Simulation summary

ωB97M-V//ωB97X-D3(BJ) predicts that the gas-phase dissociation CrO2(OH)2 → CrO(OH)2 + O (remark: not checked against measurements; unsure, as CCSD(T) disagrees; the double hybrid and the other functionals disagree) has a bond dissociation energy at 0 K of 3.83 eV.
PBE0-D3(BJ)//ωB97X-D3(BJ) gives cleavage of the GaI–Cl bond in gas-phase GaClI (remark: not checked against measurements) a bond dissociation energy at 0 K of 2.28 eV.